DFT results

rhombohedral Rb4SeTe (space group No. 166), neutral Rb-site vacancy (4-fold site), 24-atom cell
functional: HLE16
total magnetic moment per cell: 1.001 μ_B
largest local spin magnetic moment μ_spin: 0.144 μ_B

BaIn2O4 (space group I41/amd), N substituting for O, 1 in 16
functional: DFT-r2SCAN
total magnetic moment per cell: 0.999 μ_B
largest local spin magnetic moment μ_spin: 0.582 μ_B